We ran HSE03 on a (0001)-oriented surface of CoMgO₃ [R3̄, rhombohedral] (slab thickness = 13.5 Å) and found that its magnetic moment is 0.20 μ_B/atom.
We ran DFT (LDA) on Cu(Ti)⁰ (6-fold site) in CuTi₁₀Sb₅ [C2, monoclinic] (vs. pure elements, 32 atoms/cell) (remark: doubtful: it includes the strain energy of another functional's geometry) and found that its energy of formation is 1.58 eV.
We ran LAK on GaIn₂La₆Ge [F222, orthorhombic] (remark: doubtful: it includes the strain energy of another functional's geometry) and found that its ΔE_f is -0.60 eV atom⁻¹.
We ran DFT-PBEsol on Nb(Hf) (13-fold site) in Zn₂CoHf₆ [P6̄2m, hexagonal] (8.33% Nb substitution) and found that its DOS within ~0.4 eV of E_F is 1.071 states/eV per atom.
When a neutral Se-on-Hf antisite in HfPtSe2Te2 [P-3m1] (24-atom cell) is calculated with hybrid DFT (HSE06) (remark: doubtful), the DOS within ~0.4 eV of E_F is 0.125 states/eV per atom.
We ran DFT-PBEsol on B substituting for C (site 1 of 2) in Ti4AlC3 [P63/mmc] (5.56% B) and found that its DOS within ~0.4 eV of E_F is 0.306 states/eV per atom.
We ran DFT-PBEsol on Mg(Zr)⁰ (12-fold site) in Zr₆MgN [P1̄, triclinic] (vs. pure elements, 24 atoms/cell) and found that its energy of formation is 0.69 eV.
We ran DFT (r2SCAN) on Pt substituting for Sn in NiAs-type SnCu [P63/mmc] (1 in 16) and found that its unit cell dimension a is 4.109 Å, its c is 5.011 Å, its doped-site bond distance d_avg, averaged over the 6 nearest neighbours is 2.633 Å and its lattice volume change on a per-atom basis is -1.399 %.
When a (110) film of Mg2Sc2MnS6 (about 10 Å thick (on the ordered crystal's own axes), with Se for the outermost S) is calculated with DFT (r2SCAN), the magnetic moment is 0.45 μ_B/atom.
When CrCuSrS₃ [P2₁/m, monoclinic] is calculated with PBEsol+DMFT, the max. long-lived d moment (PM state) is 3.132 μ_B and the largest instantaneous d-shell moment m_inst is 3.329 μ_B.
When a (112̄0)-oriented surface of Cu₂CaAs₂ [P3̄m1, trigonal] (slab thickness = 6.0 Å) is calculated with r²SCAN+SOC, the electron work function is 4.20 eV.
When Ru(W)⁰ in RuWNbTi [Pmmm, orthorhombic] (supercell size: 32 atoms) is calculated with HSEsol, the DOS within ~0.4 eV of E_F is 0.449 states/eV per atom.
When a (112̄0)-oriented surface of Sn₂Ta [P6₂22, hexagonal] (slab thickness = 11.6 Å) is calculated with DFT-PBEsol, the γ_surf is 1.34 J/m².
When Rh(Co) in CoMgGe [P4/nmm, tetragonal] (on 1 of 8 sublattice sites) is calculated with MACE-MPA-0 (machine-learned potential), the ΔE_sub is -0.80 eV.
We ran DFT-PBEsol on MgCa₃C₆ [Pm, monoclinic] and found that its transverse elastic wave velocity in the polycrystal is 2.842 km s⁻¹ and its Debye temperature from elastic constants is 383.4 K.
We ran rMS-RPBEl on a (110)-oriented surface of Al₃Ir [Pnma, orthorhombic] (slab thickness = 7.8 Å) (remark: doubtful: it includes the strain energy of another functional's geometry) and found that its γ_surf is 1.53 J/m².
We ran DFT-PBEsol on Br substituting for Cl (1-fold site) in K2NbCl6 [P4/mnc] (1 in 24) and found that its ΔE_sub is 0.38 eV.
In the lab, PbS (Fm-3m) shows a band gap of 0.4 eV (galena). We ran TASK on galena (PbS) and found that its calculated maximum gap around the Fermi energy is 1.423 eV and its calculated gap between the highest occupied and lowest unoccupied levels is 1.423 eV.
We ran hybrid DFT (HSE06) on a neutral Zn-on-Rh antisite (6-fold site) in SrRh2Zn2 [I4/mmm] (30-atom cell, from the pure elements) (remark: doubtful: it includes the strain energy of another functional's geometry) and found that its energy of formation is 0.29 eV.
We ran mBEEF on TiCoNi4Al4 [Cm] and found that its DOS within ~0.2 eV of E_F is 0.452 states/eV per atom.
When a neutral Ge-on-Ni antisite (site 2 of 3) in Y2Ni4SnGe3 [P-4m2] (30-atom cell) is calculated with vdW-DF-C09, the DOS within ~0.4 eV of E_F is 0.487 states/eV per atom.
When Bi substituting for Te (site 2 of 3) in In4HgTe3 [P2/c] (1 in 12) is calculated with r²SCAN+SOC, the DOS within ~0.4 eV of E_F is 0.360 states/eV per atom.
When Pt(Ga)⁰ in GaPtV [I4mm, tetragonal] (supercell size: 27 atoms) is calculated with hybrid DFT (HSE06), the DOS within ~0.4 eV of E_F is 0.297 states/eV per atom.
When a (110)-oriented surface of Ga₂Co₃Fe [P4/mmm, tetragonal] (slab thickness = 4.0 Å) is calculated with hybrid DFT (HSE06), the calculated bandgap energy is 0.00 eV.
We ran DFT (r2SCAN) on a (100)-oriented surface of Zn₄LaMg₂ [I4/mmm, tetragonal] (slab thickness = 3.5 Å) and found that its electron work function is 3.92 eV.
When Al substituting for Cd in Cd2HgZnSe4 [Amm2] (1 in 8) is calculated with hybrid DFT (HSE06) (remark: doubtful: it includes the strain energy of another functional's geometry), the ΔE_sub is 0.41 eV.
When a sheet of Sb4STe5 [Cm] (3 layers) is calculated with HSE06+D3, the calculated min. direct gap is 0.336 eV.
When a (110)-oriented surface of Zr₅Se₄ [I4/m, tetragonal] (slab thickness = 14.6 Å) is calculated with BEEF-vdW (remark: doubtful: it includes the strain energy of another functional's geometry), the γ_surf is 0.58 J/m².
In experiments on SnZn2O4 (Fd-3m), the electron affinity is 4.33 eV. When a (110)-oriented surface of SnZn₂O₄ [Cmmm, orthorhombic] (slab thickness = 14.4 Å) is calculated with hybrid DFT (HSE06), the electron affinity χ is 4.38 eV.
When N(O) in BaRb₂O₂ [C2/m, monoclinic] (on 1 of 14 sublattice sites) is calculated with DFT (r2SCAN), the M_tot per cell is 1.026 μ_B and the maximum spin magnetic moment on a single atom is 1.694 μ_B.
We ran DFT-PBEsol on Nb₂ScYO₈ [P2, monoclinic] and found that its ΔE_f is -3.22 eV atom⁻¹.
When a (001) film of CuBiO3 (about 13 Å thick (on the ordered crystal's own axes)) is calculated with HSEsol+SOC, the IP is 6.32 eV.